First-principles data

Compound & Space group & Method & Result \\
\hline
strontium palladium platinum antimonide (Sr$_2$PdPt$_4$Sb$_3$) & P-4m2, tetragonal & r2SCAN & average partial charge on strontium by Bader partitioning 1.46 e; average partial charge on palladium by Bader partitioning -0.24 e; average partial charge on platinum by Bader partitioning -0.95 e; average partial charge on antimony by Bader partitioning 0.38 e \\
ScZr$_6$Rh$_2$ intermetallic & C2/m, monoclinic & r2SCAN & average partial charge on scandium by Bader partitioning 1.40 e; average partial charge on zirconium by Bader partitioning 0.48 e; average partial charge on rhodium by Bader partitioning -2.15 e \\